Simulation summary

Formula	Space group	System	Theory	Remark	Result
Hf3TaRh4	No. 8	-	PET-OMat-S (machine-learned potential)	-	bulk modulus 187 GPa
Be5STe4	R3m	-	hybrid DFT (HSE06)	without LO-TO splitting	highest zone-center phonon 599 cm-1
ZnCd3SSe2Te	No. 8	+1% [010] uniaxial strain	PET-OMat-S (machine-learned potential)	without LO-TO splitting	highest zone-center phonon 249 cm-1
TiWPtAl3	Amm2	-1% uniaxial strain along [010]	HLE17	-	density of states within about 0.2 eV of the Fermi level 0.377 states/eV per atom
PbSiC	Cm	-	HISS+SOC	-	calculated band gap 0.00 eV
ScPdCuGe2	I-4m2	-2.4% biaxial strain in the (001) plane	DFT (PBEsol)	-	calculated band gap 0.00 eV
CdGaAsS	No. 160	(0001) biaxial strain, ε = -1%	DFT (r2SCAN)	-	strain normal to the (0001) plane 0.587 %
Hf2Nb2CN3	Pmmm	-	DFT (PBEsol)	-	volume 11.1 Å³/atom
Ba3SrHf4O12	No. 38	(001) biaxial strain, ε = +3.6%	HSE12	-	calculated band gap 5.48 eV
Zn2Al3GaO8	No. 166	-	r²SCAN+D4	-	electron effective mass 0.34 m_e
WMo2S2Se4	No. 8	uniaxial ε_[010] = +2.4%, ε⊥ = 0	rVV10	-	calculated smallest direct gap 1.163 eV
NaH3N3C3O3Cl	R3m	-	DFT (PBEsol)	-	volume 13.8 Å³/atom